Simulation summary

Q: What does GGA-PBEsol give for S_O (site 3 of 4) in mullite-type Bi2Fe4O9 (1 out of 18) (remark: not the ground state; doubtful: the moment doesn't fit the electron count, so bands are partly filled on this k-mesh)?
A: The density of states within about 0.4 eV of the Fermi energy is 0.594 states/eV per atom, the spin polarization near E_F is -45.27 %, the total spin magnetic moment of the cell is 29.03 μB and the largest single-site spin moment (m_max) is 3.611 μB.

Q: What does GGA-PBEsol give for MgHf12In3 in P4/mmm?
A: The density of states within about 0.4 eV of the Fermi energy is 0.825 states/eV per atom.

Q: What does GGA-PBEsol give for SrGa2Al6 in P4/mmm?
A: The density of states within about 0.4 eV of the Fermi energy is 0.413 states/eV per atom.

Q: What does HSE give for Sc4AsTe2Se2 in C2/m?
A: The density of states within about 0.4 eV of the Fermi energy is 0.292 states/eV per atom and the mixing enthalpy with respect to I4/m Sc4AsSe4 and I4/m Sc4AsTe4 is 23.09 meV per atom.

Q: What does r²SCAN give for In3N2As in Cm?
A: The density of states within about 0.4 eV of the Fermi energy is 0.068 states/eV per atom.

Task: estimate the r2SCAN+SOC result for A15 Ti3Ir in Pm-3n.
Answer: density of states within about 0.4 eV of the Fermi energy 1.221 states/eV per atom

Task: estimate the r2SCAN+D3(BJ) result for a substitutional vanadium impurity at the Ta site in Ta2PdS6 in C2/m (x_V = 16.7%).
Answer: density of states within about 0.4 eV of the Fermi energy 0.140 states/eV per atom

Q: What does r²SCAN give for C_N⁰ (site 3 of 3) in HfTi5C3N3 in P4mm (48-atom supercell)?
A: The density of states within about 0.4 eV of the Fermi energy is 0.290 states/eV per atom.